Calculations on Ca and Hf co-doped wurtzite AlN (16.7% and 16.7% of cation sites, respectively) ((0001) film at +2% biaxial strain, one quasi-random Al32Ca8Hf8N48 cell) with r²SCAN+rVV10 yield an effective CN of N of 3.5 and a mean bond length around N of 1.960 Å.

With HSE06 on r²SCAN geometries, we obtain for the 36 In atoms in amorphous indium gallium zinc oxide with an atomic ratio of In:Ga:Zn = 3:1:2 (defect-free, quenched sample 1) (remark: such values missed their lab check, which had only other elements; a learned potential made the glass) an average magnitude of the ¹¹⁵In quadrupole coupling constant C_Q over all In atoms of 227 MHz, an average absolute nuclear quadrupole coupling constant (C_Q) of ¹¹⁵In for the 19 sites with 5-fold oxygen coordination of 237 MHz and an average absolute nuclear quadrupole coupling constant (C_Q) of ¹¹⁵In for the 15 sites with 6-fold oxygen coordination of 205 MHz.

Calculations on the Ti-doped Σ5 (001) twist grain boundary of bcc Mo (substituting for Mo, 1.01 solute atoms per nm²) with LAK + Landauer transport (remark: the same calculation in r2SCAN missed its lab check on pure metals' clean boundaries; the solute hardly binds there; the solute's site lies off the boundary plane; may not be converged) yield a change in specific resistance relative to the clean grain boundary of 0.010 fΩ m², a RA product of 1.20 fΩ m², an average probability of electron reflection of 58.9 % and a Landauer–Büttiker conductance per unit area of 0.4915 ×10¹⁵ S/m².

With ωB97M-V without VV10//ωB97X-D3(BJ), we obtain for gaseous SnI2 (name: tin diiodide) (remark: not checked against measurements) an isotropic static electronic polarizability of 17.4 Å^3.

Calculations on the sulfur–ruthenium neutral-atom pair in isolation (lowest electronic state found, head-on collision, by centre-of-mass energy) with scalar-relativistic r²SCAN (remark: not checked against measurements) yield a minimum approach distance at an energy of 1000 eV of 0.544 Å and a minimum approach distance at an energy of 3000 eV of 0.3721 Å.

With DFT (r2SCAN), we obtain for an In atom (bonded to 6 O at 2.11 to 2.37 Å) in In-Zn-O in the amorphous phase (In:Zn at. ratio 2:1) (defect-free, quenched sample 1) (remark: such values missed their lab check, which had only other elements; a learned potential made the glass) a C_Q (e²qQ/h) of ¹¹⁵In of 178 MHz and a quadrupolar asymmetry parameter η_Q of 0.79.

Calculations on NF3 adsorbed on α-cristobalite SiO2(101) with 4.9 single silanols per nm² (coverage 0.61 per nm², intact) with r²SCAN+rVV10 yield a deformation energy of the substrate of 0.00 eV, an adsorbate contribution to the deformation energy of 0.00 eV, an interaction energy of the deformed adsorbate and surface of -0.25 eV, a nonlocal dispersion component of E_ads of -0.16 eV, a ΔZPE of adsorption of 0.01 eV and a highest adsorbate harmonic frequency of 1042 cm⁻¹.

Calculations on gaseous InH2(OH) (name: dihydrido(hydroxo)indium) with r²SCAN-D4//ωB97X-D3(BJ) (remark: not checked against measurements) yield a vertical IE of 10.34 eV, an AIE of 9.69 eV, an EA (adiabatic) of 0.69 eV and a first VDE of the corresponding monoanion of 1.44 eV.